Calculated properties

ωB97X-D3(BJ) run on saddle point for the gas-phase SiH2I2 + SiCl(CH3)3 → SiHClI2 + SiH(CH3)3 ligand-exchange reaction, on the singlet surface finished: magnitude of the imaginary frequency = 205 cm-1, Si-Si distance (additional bond between the two reactants) = 2.96 Å, Si-Si Mayer bond order (additional bond between the two reactants) = 0.17, total Hirshfeld charge on the first reactant's atoms = -0.11 e
r2SCAN+rVV10 run on adsorbate-free AlN(11-20), reaction AsH3(g) → AsH2* + H* (dissociative adsorption; AsH2 goes to the Al atom and H to the N atom) at two bonded surface atoms (bare Al and bare N), slab area 1.07 nm² per cell (remark: this method missed its lab check on barriers; a higher saddle may lie on the way) finished: activation barrier (from the adsorbed state) = 0.97 eV, transition-state energy (relative to the separated reactants) = 0.07 eV, reverse barrier = 1.57 eV